Task: estimate the PBEsol result for Cd4Mn6TeS3Se6 (Pm).
Answer: average distance from the Mn site to its 4 nearest neighbors 2.519 angstrom

Q: What does HSE06 give for Mg2MnCdSeTe3 (Pm) (remark: not the ground state)?
A: The average distance from the Mn site to its 4 nearest neighbors is 2.718 angstrom.